{"compound": "ZrMo2B2", "space_group": "I4/mmm", "system": "on the lattice of ZrV2B2", "method": "GGA-PBEsol", "bulk resistivity × MFP, c direction [10⁻¹⁶ Ω m²]": 10.03}
{"compound": "Hf4RhCu", "space_group": "No. 123", "system": "same cell size and shape as Hf4RhAu", "method": "r²SCAN", "bulk resistivity × MFP, c direction [10⁻¹⁶ Ω m²]": 32.95}
{"compound": "Zr2S", "space_group": "No. 194", "method": "r²SCAN", "bulk resistivity × MFP, c direction [10⁻¹⁶ Ω m²]": 22.90}
{"compound": "AgVGe", "space_group": "No. 129", "method": "r²SCAN", "bulk resistivity × MFP, c direction [10⁻¹⁶ Ω m²]": 22.79}
{"compound": "W2P3", "space_group": "No. 187", "method": "GGA-PBEsol", "remark": "doubtful", "bulk resistivity × MFP, c direction [10⁻¹⁶ Ω m²]": 37.53}
{"compound": "BaHfRuAs2", "space_group": "I-4m2", "system": "on the lattice of BaTaRuAs2", "method": "GGA-PBEsol", "bulk resistivity × MFP, c direction [10⁻¹⁶ Ω m²]": 63.55}
{"compound": "TiNiIn", "space_group": "No. 194", "method": "r²SCAN", "bulk resistivity × MFP, c direction [10⁻¹⁶ Ω m²]": 4.657}
{"compound": "TaMo4", "space_group": "No. 139", "method": "r²SCAN", "bulk resistivity × MFP, c direction [10⁻¹⁶ Ω m²]": 10.64}
{"compound": "hexagonal MgB2", "method": "r²SCAN", "bulk resistivity × MFP, c direction [10⁻¹⁶ Ω m²]": 11.05}
{"compound": "TaNi2Al3", "space_group": "No. 123", "method": "r²SCAN", "bulk resistivity × MFP, c direction [10⁻¹⁶ Ω m²]": 11.67}
{"compound": "BaCu2AsP", "space_group": "I4mm", "system": "on the lattice of BaRh2AsP", "method": "GGA-PBEsol", "bulk resistivity × MFP, c direction [10⁻¹⁶ Ω m²]": 22.84}
{"compound": "CaAuCuSi2", "space_group": "No. 119", "method": "r²SCAN", "bulk resistivity × MFP, c direction [10⁻¹⁶ Ω m²]": 12.40}
{"compound": "ZrGaSe", "space_group": "P4/nmm", "method": "r²SCAN", "bulk resistivity × MFP, c direction [10⁻¹⁶ Ω m²]": 51.19}
{"compound": "YGaSi2", "space_group": "No. 123", "system": "same cell size and shape as YGaAl2", "method": "r²SCAN", "bulk resistivity × MFP, c direction [10⁻¹⁶ Ω m²]": 12.00}
{"compound": "Mo2VC2", "space_group": "No. 166", "method": "r²SCAN", "bulk resistivity × MFP, c direction [10⁻¹⁶ Ω m²]": 16.29}
{"compound": "Pd2Au2Zn", "space_group": "I4/mmm", "method": "r²SCAN", "bulk resistivity × MFP, c direction [10⁻¹⁶ Ω m²]": 11.79}